Computed values

compound & system & functional & remark & result \\
\hline
germanium & indium-vacancy pair (InGe–VGe), at the measured lattice, charge -3, atom: Ge with 3 Ge at 2.46 to 2.49 Å and 1 In at 2.83 Å, 2.2 Å from the defect & PBEsol ΔSCF on r2SCAN geometries & such values missed their lab check; one k-point can split like atoms by about 0.3 eV; less sure, as charge may have moved towards the hole & core-level Ge 2p binding-energy shift (relative to the perfect crystal) -1.00 eV \\
coherently strained Si0.5Ge0.5 on (001) silicon & Ge atom (bonded to 4 Si at 2.39 to 2.40 Å; 3.9 Å from the defect's centre; 0.7 Å into the Si0.5Ge0.5 from the interface) at a Si vacancy (charge 0; 3.5 Å into the Si0.5Ge0.5 from the interface) in a stack & HSE06 ΔSCF & atoms' shifts narrowly missed their lab check; one small model of the interface & core-level Ge 2p binding-energy shift (relative to the same atom without the defect) -0.11 eV \\